DFT results

[r²SCAN+rVV10] Cl1 Cu1 I2 (space group P2₁/m, monoclinic): electrons per atom (filled shells, Cu 3d) = 9.8, band centre from the valence band top (filled shells, Cu 3d) = -1.31 eV, electrons per atom (filled shells, I 5p) = 5.0, band centre from the valence band top (filled shells, I 5p) = -3.10 eV, electrons per atom (filled shells, Cl 3p) = 5.6, band centre from the valence band top (filled shells, Cl 3p) = -3.76 eV
[DFT (r2SCAN)] Heusler Ru₂NbGa (space group Fm3̄m, cubic): electrons per atom (filled shells, Ru 4d) = 7.4, band centre from the Fermi level (filled shells, Ru 4d) = -3.03 eV, electrons per atom (filled shells, Nb 4d) = 3.9, band centre from the Fermi level (filled shells, Nb 4d) = -3.71 eV, electrons per atom (filled shells, Ga 4s) = 1.1, band centre from the Fermi level (filled shells, Ga 4s) = -7.79 eV
[DFT (r2SCAN)] Cu1 Ge4 Pd3 Sr2 (space group P4̄m2, tetragonal): electrons per atom (filled shells, Ge 4p) = 3.1, band centre from the Fermi level (filled shells, Ge 4p) = -2.93 eV
[r²SCAN+rVV10] Ag2 Bi1 Br8 Cs3 (space group P3̄m1, trigonal): electrons per atom (filled shells, Bi 6p) = 2.1, electrons per atom (filled shells, Br 4p) = 5.6, band centre from the valence band top (filled shells, Br 4p) = -1.89 eV
[DFT (r2SCAN)] In1 O4 Sb1 (space group P2₁/c, monoclinic): electrons per atom (filled shells, Sb 5p) = 1.1, band centre from the valence band top (filled shells, Sb 5p) = -4.43 eV, electrons per atom (filled shells, O 2p) = 5.0, band centre from the valence band top (filled shells, O 2p) = -2.14 eV
[DFT (r2SCAN)] C4 Ta1 Ti5 (space group C2/m, monoclinic): electrons per atom (filled shells, Ti 3d) = 2.8, band centre from the Fermi level (filled shells, Ti 3d) = -2.38 eV, electrons per atom (filled shells, Ta 5d) = 3.7, electrons per atom (filled shells, C 2p) = 3.4, band centre from the Fermi level (filled shells, C 2p) = -3.76 eV
[DFT (r2SCAN)] Co5 Ga4 Nb1 (space group P4/mmm, tetragonal): electrons per atom (filled shells, Nb 4d) = 4.3, band centre from the Fermi level (filled shells, Nb 4d) = -2.57 eV, electrons per atom (filled shells, Co 3d) = 7.9, band centre from the Fermi level (filled shells, Co 3d) = -2.03 eV, electrons per atom (filled shells, Ga 4s) = 1.1, band centre from the Fermi level (filled shells, Ga 4s) = -7.70 eV
[DFT (r2SCAN)] Ag2 Yb3 (space group P4/mbm, tetragonal): electrons per atom (filled shells, Yb 5d) = 1.7, band centre from the Fermi level (filled shells, Yb 5d) = -2.03 eV, electrons per atom (filled shells, Yb 4f) = 13.8, band centre from the Fermi level (filled shells, Yb 4f) = -0.34 eV, electrons per atom (filled shells, Ag 4d) = 9.7, band centre from the Fermi level (filled shells, Ag 4d) = -5.33 eV
[DFT (r2SCAN)] C2 Cr1 Ga2 Ta3 (space group P3m1, trigonal): electrons per atom (filled shells, Ga 4p) = 2.2, band centre from the Fermi level (filled shells, Ga 4p) = -3.46 eV, electrons per atom (filled shells, C 2p) = 3.3, band centre from the Fermi level (filled shells, C 2p) = -5.11 eV
[DFT (r2SCAN)] Cu4 Ga8 La1 (space group I4/mmm, tetragonal): electrons per atom (filled shells, La 5d) = 2.5, band centre from the Fermi level (filled shells, La 5d) = -3.08 eV, electrons per atom (filled shells, La 4f) = 0.2, band centre from the Fermi level (filled shells, La 4f) = -1.68 eV, electrons per atom (filled shells, Cu 3d) = 9.7, band centre from the Fermi level (filled shells, Cu 3d) = -3.79 eV
[DFT (r2SCAN)] Ba5SiO4Cl6 (space group C2/c): electrons per atom (filled shells, Ba 5p) = 5.9, band centre from the valence band top (filled shells, Ba 5p) = -10.67 eV, electrons per atom (filled shells, Si 3p) = 0.9, band centre from the valence band top (filled shells, Si 3p) = -2.98 eV, electrons per atom (filled shells, O 2p) = 5.3, band centre from the valence band top (filled shells, O 2p) = -1.43 eV
[DFT (r2SCAN)] Ge1 O9 P1 Pr3 (space group P2₁/c, monoclinic): electrons per atom (filled shells, P 3p) = 1.0, band centre from the valence band top (filled shells, P 3p) = -5.05 eV, electrons per atom (filled shells, O 2p) = 4.9, band centre from the valence band top (filled shells, O 2p) = -1.92 eV